First-principles data

[LDA] PbFCl-type SrFI: conduction-band effective mass = 0.28 mₑ
[SCAN] Sn2Ge2Se3S5, sheet: conduction-band effective mass = 0.38 mₑ
[SCAN] orthorhombic Sn2Hf4SiGeO16 [Pmmm, orthorhombic]: conduction-band effective mass = 0.36 mₑ
[r²SCAN] orthorhombic Pb2ZrTiO6 (lead zirconium titanium oxide) [Amm2, orthorhombic] (remark: doubtful): conduction-band effective mass = 1.06 mₑ
[PBE] cubic Rb2CdHgF6 (rubidium cadmium mercury fluoride) [Fm-3m, cubic]: conduction-band effective mass = 0.41 mₑ
[PBEsol] Rb2Au2ICl5 [P1]: conduction-band effective mass = 0.15 mₑ
[PBE] Zr4N4Cl3Br, sheet: conduction-band effective mass = 0.32 mₑ
[rev-vdW-DF2] ZrGeSi4N8 [Pm]: conduction-band effective mass = 0.76 mₑ
[PBEsol] rhombohedral HfMoFe2Sb2 (hafnium molybdenum iron antimonide) [R3m, rhombohedral]: conduction-band effective mass = 0.42 mₑ
[PBE+D3(BJ)] monoclinic Zn3MgSi4O12 [C2, monoclinic]: conduction-band effective mass = 0.43 mₑ
[r²SCAN] rhombohedral ScInO3 (scandium indium oxide) [R3c, rhombohedral]: conduction-band effective mass = 0.40 mₑ
[PBEsol] tetragonal Zn4Se2TeS [I-42m, tetragonal]: conduction-band effective mass = 0.10 mₑ
[optB86b-vdW] monoclinic YNbO4 (yttrium niobium oxide) [P21, monoclinic]: conduction-band effective mass = 1.48 mₑ
[rev-vdW-DF2] monoclinic MoWS3Se [Cm, monoclinic] (remark: doubtful): conduction-band effective mass = 0.64 mₑ
[LDA] monoclinic ThSe3 (thorium selenide) [P21/m, monoclinic]: conduction-band effective mass = 0.37 mₑ
[r²SCAN+D3(BJ)] monoclinic Pt2SnS2Se4 [C2, monoclinic], sheet, 2-layer slab (remark: doubtful): conduction-band effective mass = 1.49 mₑ
[PW91] SnGeS4, sheet: conduction-band effective mass = 0.42 mₑ
[PBE] monoclinic Sr2HfZrO6 (strontium hafnium zirconium oxide) [P21/c, monoclinic]: conduction-band effective mass = 0.69 mₑ
[PBEsol] cubic BaSr3F8 (barium strontium fluoride) [Pm-3m, cubic]: conduction-band effective mass = 0.51 mₑ
[PBEsol] trigonal Al4In4Sc3YN12 [P3m1, trigonal]: conduction-band effective mass = 0.53 mₑ
[rev-vdW-DF2] monoclinic MnP2GeSe6 [C2, monoclinic]: conduction-band effective mass = 1.49 mₑ
[PBEsol+D3] monoclinic Ge3Sn3N8 [Pm, monoclinic]: conduction-band effective mass = 0.17 mₑ
[PW91] ScIn2Ga3N6 [Cm]: conduction-band effective mass = 0.14 mₑ
[LDA] triclinic InAlSc4Y2N8 [P-1, triclinic]: conduction-band effective mass = 0.34 mₑ